Crystal  System  Method  Remark  Result
clean Ge(001)-2×1 terminated by a monolayer of Si  reaction BH3(g) → BH2* + H* (dissociative adsorption) at the two atoms of one dimer (bare Si and bare Si), 2.56 nm² cell  HSE06-D3(BJ)//r²SCAN+rVV10  r2SCAN+rVV10 missed its lab check on barriers; a higher saddle may lie on the way; the saddle covers only a later part of the step; the saddle covers only part of the step  reverse barrier 0.01 eV
single oxygen vacancy near the interface between (100)-oriented orthorhombic Hf₀.₅Zr₀.₅O₂ and the amorphous SiO₂ beneath it  0.6 Å into the amorphous SiO2 from interface 1, total charge +2, reaction: H in the O vacancy + H on a nearby anion → the vacancy + H2  r2SCAN  one path at one site in one model; the climb out of an intermediate well exceeds this barrier; more than one step, with one saddle converged; the products have a lower arrangement; not checked against measurements  reverse barrier 0.59 eV
hydroxylated β-Ga₂O₃(010) with a terminal-OH coverage of 5.8 per nm² and a bridging-OH coverage of 5.8 per nm²  reaction O-H* + ZnCl2 → O-ZnCl* + HCl (first ligand exchange), 1.37 nm² cell  RPBE//r²SCAN+rVV10  r2SCAN+rVV10 missed its lab check on barriers; a higher saddle may lie on the way; a lower path may exist; the saddle covers only a later part of the step; the saddle covers only part of the step  reverse barrier (from the adsorbed products) 1.15 eV
bare monoclinic ZrO2(-111)  ligand transfer O* + COF2 → O-COF* + F*, which hands F to a top Zr atom (originally bonded to 6 O), 1.33 nm² cell  ωB97M-V//r²SCAN+rVV10  not checked against measurements; a higher saddle may lie on the way; a lower path may exist; the ligand ends on another atom; the saddle covers only a later part of the step; the saddle covers only part of the step  reverse barrier 1.28 eV
H-covered AlN(0001)  reaction Ga(C2H5)3(g) + H* → Ga(C2H5)2* + C2H6(g) (exchange with a surface group; the molecule's C atom bonds to the surface group's H atom, and the rest of the molecule stays on the surface) at a surface Al atom, H on three top atoms in four, 1.00 nm² cell  ωB97M-V//r²SCAN+rVV10  not checked against measurements; a higher saddle may lie on the way; a lower path may exist; other bonds change too; the saddle covers only a later part of the step; the saddle covers only part of the step  reverse barrier (from the adsorbed products) 2.57 eV
fluorinated bixbyite In₂O₃(111), with 10.1 F per nm²  etch step *InF4 + HCl(g) → *InF4-Cl + H (on 1 F) (HCl splitting its H-Cl bond), 1.78 nm² cell  HSE06-D3(BJ)//r²SCAN+rVV10  not checked against measurements; a barrierless path may exist; other bonds change too; the product isn't quite the equation's; the surface has many forms, and lower ones may exist  reverse barrier 0.42 eV
otherwise H-covered Al0.25Ga0.75N(0001)  reaction Mg(C5H5)2(g) + NH2* → NH(MgC5H5)* + C5H6(g) (exchange with a surface group; the two bonds swap partners) at a surface Ga atom, H on three top atoms in four, a neighbouring Ga bears H, 1.04 nm² cell  rev-vdW-DF2//r²SCAN+rVV10  not checked against measurements; a higher saddle may lie on the way; one random arrangement of the alloy; the saddle covers only a later part of the step; the saddle covers only part of the step; the surface rearranged as it relaxed  reverse barrier (from the adsorbed products) 0.67 eV
vacant O site near the junction of HfO₂ with the (001) surface of Si  2.7 Å into the amorphous HfO2 from interface 1, the upper (001) face of Si against HfO2, total charge 0, reaction: the O vacancy + H2 → 2 H on its cations  r²SCAN+rVV10  one path at one site in one model; the H2 is bound to the site; a doubtful saddle; no saddle lies above both ends; not checked against measurements  reverse barrier 2.07 eV